Crystal	Symmetry	Method	Atomic volume [Å³ per atom]
GaSc3N4	P-6m2	DFT-PBE	13.1
CdZn5O6	R3	SevenNet-0 (machine-learned potential)	13.1